Calculated properties

Formula & System & Theory & Remark & Result \\
\hline
a-HfO$_{2}$ with OH coverage of 6.7 nm⁻² & surface O atom (bonded to H and 3 Hf; 1.6 Å below the adsorbate-free surface's top heavy atom) beside the adsorbed product of the step O-H* + Ta(NMe2)5 → O-Ta(NMe2)4* + HNMe2, θ = 0.84 nm⁻² & r2SCAN+rVV10 & one small patch, and a learned potential made the glass; the product may have lower forms & bond length O-H 0.96 Å; shortest bond length O-Hf 2.18 Å; longest bond length O-Hf 2.48 Å \\
hydroxylated m-ZrO$_{2}$($\bar{1}$11) at a bridging OH coverage of 4.5 nm⁻² & surface O atom (bonded to H and Zr, and to Si of the adsorbate; 0.2 Å above the adsorbate-free surface's top heavy atom) beside intact adsorbed SiH2Cl2, θ = 0.75 nm⁻² & r2SCAN+rVV10 & at best metastable, as a reacted form is lower; a bond of the surface opens & bond length O-H 0.96 Å; bond length O-Zr 2.21 Å; bond length O-Si (to the adsorbate) 1.79 Å \\